Simulation summary

| formula | symmetry | theory | result |
|---|---|---|---|
| SrZnSi | P6_3/mmc | PBEsol | ρ_el-ph (T = 300 K, lowest-resistivity direction) 42.73 μΩ-cm; ratio of the largest to the smallest principal resistivity 3.99; electron-phonon resistivity at 77 K in the Ziman approximation 8.33 μΩ-cm; phonon-limited TCR at 300 K 0.369 % per K; Drude transport lifetime τ_tr at T = 300 K 18.0 fs; DFT-PBEsol intraband plasma frequency 2.19 eV |
| LiPt2In | P4/mmm | PBEsol | ρ_el-ph (T = 300 K, lowest-resistivity direction) 3.56 μΩ-cm; ratio of the largest to the smallest principal resistivity 1.52; electron-phonon resistivity at 77 K in the Ziman approximation 0.88 μΩ-cm; phonon-limited TCR at 300 K 0.35 % per K; Drude transport lifetime τ_tr at T = 300 K 21.2 fs; DFT-PBEsol intraband plasma frequency 7.06 eV |
| RbLa3Te4 | R-3m | PBEsol | ρ_el-ph (T = 300 K, lowest-resistivity direction) 53.63 μΩ-cm; ratio of the largest to the smallest principal resistivity 11.50; ρ(300 K) for 8 nm × 8 nm wire 74.7 μΩ-cm |
| LuTaC2 | R-3m | PBEsol | ρ_el-ph (T = 300 K, lowest-resistivity direction) 18.35 μΩ-cm; ratio of the largest to the smallest principal resistivity 1.21; electron-phonon resistivity at 77 K in the Ziman approximation 2.04 μΩ-cm; phonon-limited TCR at 300 K 0.47 % per K; Drude transport lifetime τ_tr at T = 300 K 20.7 fs; DFT-PBEsol intraband plasma frequency 3.38 eV |
| TiCoIrBe | F-43m | PBEsol | ρ_el-ph (T = 300 K, lowest-resistivity direction) 12.52 μΩ-cm; ratio of the largest to the smallest principal resistivity 1.00; electron-phonon resistivity at 77 K in the Ziman approximation 1.55 μΩ-cm; phonon-limited TCR at 300 K 0.40 % per K; Drude transport lifetime τ_tr at T = 300 K 133.6 fs; DFT-PBEsol intraband plasma frequency 1.71 eV |
| Nb3Sb | Pm-3n | PBEsol | ρ_el-ph (T = 300 K, lowest-resistivity direction) 64.85 μΩ-cm; ratio of the largest to the smallest principal resistivity 1.00; electron-phonon resistivity at 77 K in the Ziman approximation 8.46 μΩ-cm; phonon-limited TCR at 300 K 0.37 % per K; Drude transport lifetime τ_tr at T = 300 K 13.3 fs; DFT-PBEsol intraband plasma frequency 2.38 eV |
| Ti4AlC2P | P-6m2 | PBEsol | ρ_el-ph (T = 300 K, lowest-resistivity direction) 18.91 μΩ-cm; ratio of the largest to the smallest principal resistivity 2.18; electron-phonon resistivity at 77 K in the Ziman approximation 1.42 μΩ-cm; phonon-limited TCR at 300 K 0.45 % per K; Drude transport lifetime τ_tr at T = 300 K 14.3 fs; DFT-PBEsol intraband plasma frequency 3.85 eV |
| SrTl3 | P63/mmc | PBEsol | ρ_el-ph (T = 300 K, lowest-resistivity direction) 34.69 μΩ-cm; ratio of the largest to the smallest principal resistivity 1.36; electron-phonon resistivity at 77 K in the Ziman approximation 10.11 μΩ-cm; phonon-limited TCR at 300 K 0.337 % per K; Drude transport lifetime τ_tr at T = 300 K 4.5 fs; DFT-PBEsol intraband plasma frequency 5.09 eV |
| LiPd2H | I4/mmm | PBEsol | ρ_el-ph (T = 300 K, lowest-resistivity direction) 4.08 μΩ-cm; ratio of the largest to the smallest principal resistivity 1.19; electron-phonon resistivity at 77 K in the Ziman approximation 0.64 μΩ-cm; phonon-limited TCR at 300 K 0.404 % per K; Drude transport lifetime τ_tr at T = 300 K 25.4 fs; DFT-PBEsol intraband plasma frequency 6.69 eV |
| Zr4TlC3 | R-3m | PBEsol | ρ_el-ph (T = 300 K, lowest-resistivity direction) 16.67 μΩ-cm; ratio of the largest to the smallest principal resistivity 1.79; electron-phonon resistivity at 77 K in the Ziman approximation 2.37 μΩ-cm; phonon-limited TCR at 300 K 0.42 % per K; Drude transport lifetime τ_tr at T = 300 K 23.0 fs; DFT-PBEsol intraband plasma frequency 3.30 eV |
| InSn | Pmmm | r2SCAN | ρ_el-ph (T = 300 K, lowest-resistivity direction) 14.67 μΩ-cm; ratio of the largest to the smallest principal resistivity 1.16; electrical resistivity due to phonon scattering at 77 K, calculated with Ziman's formula and the r2SCAN functional 3.60 μΩ-cm; phonon-limited temperature coefficient of resistivity α (r2SCAN, 300 K) 0.34 % per K; τ_Drude (300 K, r2SCAN) 3.7 fs; intraband plasma energy at the r2SCAN level 9.06 eV |
| LuYCu2Sn2 | P3m1 | PBEsol | ρ_el-ph (T = 300 K, lowest-resistivity direction) 14.99 μΩ-cm; ratio of the largest to the smallest principal resistivity 3.05; electron-phonon resistivity at 77 K in the Ziman approximation 3.34 μΩ-cm; phonon-limited TCR at 300 K 0.35 % per K; Drude transport lifetime τ_tr at T = 300 K 45.4 fs; DFT-PBEsol intraband plasma frequency 2.36 eV |